Simulation summary

At the HSE06 on r²SCAN geometries level, an O atom (bonded to 1 In and 2 Ga; 2.55 Å from the defect) at interstitial H (charge -1; as H on metal; nearest metals Ga at 1.6 Å, Zn at 1.8 Å, Ga at 2.9 Å, In at 3.0 Å and Ga at 3.2 Å) in InGaZnO$_{4}$ in the amorphous state (remark: such values missed their lab check; a learned potential made the glass; usually not the lowest form at this charge) shows a ¹⁷O QCC (C_Q) of 5.77 MHz.